Simulation summary

According to HSE06, Al4As4GeSi (R3m) has a calculated smallest valence-to-conduction band separation at the same k-point of 1.30 eV, a density of 3.73 g/cm³ and a formation energy with respect to competing phases of 24 meV/atom. At the r2SCAN level, the scandium tantalum nitride Sc3TaN4 (P6_3/mmc) shows a formation energy of -2.0 eV atom⁻¹. According to HSE06, F3InO4Ta2 (P4mm) has a calculated band gap of 2.6 eV. At the r2SCAN level, BeWN2 (R3m) shows a calculated smallest valence-to-conduction band separation at the same k-point of 1.49 eV. At the r2SCAN level, β-LiPb (Pm-3m) shows a formation energy of -0.3 eV atom⁻¹. As measured, it has a formation enthalpy of -61.2 kJ/mol (β-brass type, 298 K). According to r2SCAN, scandium arsenate (Cmmm) has an electronic contribution to the dielectric constant from r2SCAN of 4.36. According to r2SCAN, a (20-21) slab of copper aluminum silicide Cu6AlSi (P-6m2) has an E_surf of 1.5 J/m2. At the r2SCAN level, ZrGe2 (Cmcm) shows a shear modulus of elasticity of 79 GPa and an elastic modulus (E) of 193 GPa. At the r2SCAN+rVV10 level, a (113) slab of tin telluride SnTe3 (P4/mmm) shows an E_surf of 0.4 J/m2. According to r2SCAN, BHf3Si3Ti2 (P6_3/mcm) has a density of 8.61 g/cm³, a formation energy with respect to competing phases of 46 meV/atom, an E_coh per atom of 6.27 eV atom⁻¹ and a DOS at the Fermi level of 0.60 per eV per atom. According to r2SCAN, BBe2C6Ti6 (R-3m) (non-spin-polarized) has a V/N of 10 A^3/atom. According to r2SCAN+rVV10, K3Mg2NaO8Si2 (Pc) has a magnetic moment of 0.0 μB/atom. At the r2SCAN+U level, the manganese molybdenum oxide MnMo2O4 (Fd-3m) shows a lowest zone-center optical mode frequency found in either magnetic configuration of 141 cm^-1 and a Γ-point spin-phonon shift of 87 cm^-1. According to r2SCAN, the potassium strontium tantalum oxide KSr2Ta3O9 (P4/mmm) has a minimum ħω_p over polarizations of 4.01 eV, a plasma frequency anisotropy ω_p,mid/ω_p,max along the principal axes of 1, an α_sol (flat surface) of 40 %, a light transmittance τ_v of a layer of thickness 10 nm under daylight illumination of 97 %, a quasi-static Q_LSPR (−ε_1/ε_2) at 633 nm of 2.30 and a reflectance at 633 nm of 66 %. According to PBEsol, Sc7As5Te2 (R-3m) has a shear modulus of elasticity of 55 GPa and an elastic modulus (E) of 137 GPa. At the r2SCAN level, Ca4LaBiTa2O12 (P21) shows a V/N of 14 A^3/atom.